First-principles data

| Compound | Symmetry | Functional | Remark | net magnetic moment μ [μB/atom] |
|---|---|---|---|---|
| CrB-type HfAl | - | r2SCAN+rVV10 | - | 0.00 |
| PSI | P2_1/c | HSE06+D3 | - | 0.00 |
| RbNa3Mg4F12 | R3 | r2SCAN meta-GGA | - | 0.00 |
| LaBiO3 | Pnma | r2SCAN+rVV10 | - | 0.00 |
| HgCdV4O12 | P-1 | r2SCAN meta-GGA | - | 0.00 |
| Pm2GeBr2 | R-3m | vdW-DF3-opt2 | 4f moments left out | 0.00 |
| RbScS2 | R-3m | r2SCAN meta-GGA | - | 0.00 |
| RhPS | Pca2_1 | HSE06 hybrid DFT | - | 0.00 |
| Ni3In2Pb | P6/mmm | r2SCAN meta-GGA | - | 0.00 |
| LiCaSi | P-6m2 | r2SCAN+rVV10 | - | 0.00 |
| Sr(OH)F | Pmn2_1 | r2SCAN meta-GGA | - | 0.00 |
| NaZrMnH6 | P63mc | r2SCAN meta-GGA | - | 0.00 |
| Na3Sc(BO3)2 | P-3 | r2SCAN meta-GGA | - | 0.00 |
| Li2MgSi | R-3m | r2SCAN meta-GGA | - | 0.00 |
| RbIrSi | P4/nmm | vdW-DF3-opt2 | - | 0.00 |
| CaPd2H2 | Imm2 | r2SCAN meta-GGA | - | 0.00 |
| NbMnGe | Pnma | r2SCAN meta-GGA | the magnetic order is undecided | 0.78 |
| Cs2Rb3AgSb2 | R-3m | r2SCAN+rVV10 | - | 0.00 |
| RbBiCr2O8 | C2/m | r2SCAN+rVV10 | - | 0.00 |
| zinc-blende ZnSe | F-43m | r2SCAN+rVV10 | - | 0.00 |
| ThSbTe2 | Amm2 | rev-vdW-DF2 | - | 0.00 |
| Cs2SiSbP | P-1 | r2SCAN+rVV10 | - | 0.00 |
| Cd(NO3)Br | P1 | r2SCAN+rVV10 | - | 0.00 |
| K2Li2Be3F10 | P2/c | r2SCAN+rVV10 | - | 0.00 |
| WRePt2 | P4/mmm | GGA-PBE | - | 0.00 |
| Na2O | P6_3mc | r2SCAN meta-GGA | - | 0.00 |
| Ga2BiAs | P-4m2 | r2SCAN+rVV10 | - | 0.00 |
| CuBe3 | Fm-3m | r2SCAN+rVV10 | - | 0.00 |
| Tl3PbSe4 | Pm-3m | r2SCAN meta-GGA | - | 0.00 |
| ScBC | Cmcm | r2SCAN+rVV10 | - | 0.00 |
| Na2PtH4 | I4/mmm | r2SCAN meta-GGA | - | 0.00 |
| HfH | R-3m | GGA-PBEsol | - | 0.00 |